We ran rev-vdW-DF2 on Rh (Fm-3m) and found that its cohesion energy is 6.11 eV per atom. As measured, Rh (Fm-3m) has a cohesive energy of 138 kcal/mol (298 K).